compound & space group & method & result \\
\hline
RuBiO$_{3}$ & No. 161 & PBEsol & elastic tensor component C$_{33}$ 232.0 GPa; elastic tensor component C$_{44}$ 85.40 GPa; isotropic Poisson ratio (VRH) 0.351; v$_{L}$ (polycrystal) 5.235 km s⁻¹; transverse elastic wave velocity in the polycrystal 2.510 km s⁻¹; θ$_{D}$ from elastic constants 366.2 K \\
SnCdO$_{2}$ & No. 99 & PBE+D3(BJ) & volume 17.0 Å³ per atom \\
NiTiSi$_{4}$ & No. 166 & PET-OMat-S (machine-learned potential) & minimum optical phonon frequency ω$_{min}$ at the Γ point (imaginary modes negative) 158.4 cm⁻¹ \\
ordered Hg$_{0.5}$Cd$_{0.5}$Se$_{0.25}$Te$_{0.75}$ & No. 47 & PET-OMat-S (machine-learned potential) & minimum optical phonon frequency ω$_{min}$ at the Γ point (imaginary modes negative) -58.81 cm⁻¹ \\